Calculated properties

Calculations on the ligand transfer F* + AlCl3 → Cl* + AlFCl2, which hands Cl to a top Si atom (originally bonded to 3 O and 1 F) on F-covered α-cristobalite SiO2(101), 4.9 F per nm² (1.63 nm² slab cell) with r2SCAN+rVV10 (remark: not checked against measurements) yield an adsorption energy before reaction (negative if bound) of -0.71 eV, an E_rxn, isolated reactants to isolated products of 0.30 eV, a reaction energy from the separated reactants to the adsorbed products, before desorption of -0.53 eV and a desorption energy of the product molecule of 0.83 eV.
With rev-vdW-DF2//r2SCAN+rVV10, we obtain for the reaction SiHCl(g) + H* → SiH2Cl* (insertion in a surface bond) at a surface Si atom that is rebonded to a step on H-terminated Si(001)-(2×1) with rebonded SB steps (in-plane supercell area 4.73 nm²) (remark: not checked against measurements) an adsorption energy before reaction (negative if bound) of -1.06 eV and a best-site reaction energy, separated reactants to product (best of the sites found) of -2.29 eV.
Calculations on the etch step F2(g) → F (on a further Si) + F (on the site's own Si and its neighbour Ge), with the surface's Si-Ge parted (the first reaction of F2 near the Si-Si back bond of (*Ge)(*GeF)(*Si)SiF) on Si0.5Ge0.5(100)-(2×1), with one F on each dimer atom (at a site with one Si that starts bonded to F at 1.59, Si at 2.35, Ge at 2.39 and Ge at 2.47 Å, 1.22 nm² cell) with HSE06-D3(BJ)//r2SCAN+rVV10 (remark: not checked against measurements; one random arrangement of the alloy) yield a reactant adsorption energy (negative if bound) of 0.02 eV and an energy of reaction (infinitely separated reactants to product) of -6.47 eV.